Simulation summary

We ran DFT-r2SCAN on the MgNiIr (001) surface [Imma] and found that its surface energy is 1.80 J/m2. We ran DFT-r2SCAN on Y3As2S [Immm] and found that its computed band gap is 0.00 eV. We ran DFT-HSE06 on Sb3O4F [P2/c] and found that its computed least direct gap is 3.75 eV. We ran DFT-r2SCAN on the Hf4NbN4 (310) surface [I4/m] and found that its adsorption energy of NH3 by r2SCAN is -0.98 eV. We ran DFT-r2SCAN on ScCuSi [P-62m] and found that its formation energy is -0.70 eV/atom. We ran DFT-r2SCAN on LiRh2Al [Fm-3m] and found that its shear modulus is 78 GPa and its Young's modulus is 202 GPa. When Y3O4Br [Cmcm] is calculated with DFT-HSE06, the computed least direct gap is 5.77 eV and the computed band gap with spin-orbit coupling is 5.77 eV. When ScNbRu2 [Fm-3m] is calculated with r2SCAN+rVV10, the net magnetic moment is 0.00 μB/atom. When CdZn2O3 [Cmc21] is calculated with DFT-r2SCAN, the formation energy is -1.49 eV/atom. When LiAlZrO4 [Imma] is calculated with DFT-r2SCAN, the electronic permittivity by r2SCAN is 3.44. When Ca2ScPt7As3 [I-4m2] is calculated with DFT-r2SCAN, the shear modulus is 48 GPa and the Young's modulus is 129 GPa. We ran DFT-r2SCAN on CaCuAs2 [Pnma] and found that its shear modulus is 28 GPa and its Young's modulus is 73 GPa. We ran r2SCAN+U (on a learned potential's structures, which DFT didn't relax again where its forces were small, with any size correction from that potential's own relaxations) on HoFeO3 [Pnma] and found that its migration barrier for interstitial H along the easiest path is 0.536 eV. We ran r2SCANh on Ag7CuGa8Se8S8 [P1] and found that its volume is 22.7 Å³/atom. We ran DFT-r2SCAN on Ba2NpMoO6 [I4/m] and found that its density is 7.68 g/cm³, its energy above competing phases is 38 meV/atom and its cohesive energy is 6.11 eV/atom. When Mg3ZnO4 [Pm-3m] is calculated with the study of doping limits (r2SCAN, against HSE06's band edges), the p-type doping limit above the valence-band top is -0.25 eV and the n-type doping limit below the conduction-band bottom is 0.81 eV. We ran DFT-r2SCAN on hafnium oxysulfide (HfOS) [P4/nmm] and found that its shear modulus is 98 GPa and its Young's modulus is 251 GPa. We ran DFT-r2SCAN on MnFeGe [P-3m1] and found that its bulk modulus is 96 GPa. When silver tetrathioarsenate (Ag3AsS4) [Pmn2_1] is calculated with r2SCAN+rVV10, the formation energy is -0.14 eV/atom. We ran DFT-r2SCAN on Lu5Ge3 [P6_3/mcm] and found that its shear modulus is 65 GPa and its Young's modulus is 155 GPa. We ran DFT-HSE06 on CrSi35C36 [P3m1] and found that its computed band gap is 2.54 eV. When SrCaZr7O16 [R3] is calculated with r2SCAN0, the computed least direct gap is 7.01 eV, the density is 5.47 g/cm³ and the energy above competing phases is 1 meV/atom. When La27Pt17Cu [P1] is calculated with DFT-r2SCAN, the shear modulus is 13 GPa and the Young's modulus is 36 GPa. When orthorhombic lanthanum scandium oxide is calculated with r2SCAN, Reuss's bound at 300 K, the Reuss bulk modulus at 300 K by r2SCAN is 160.7 GPa.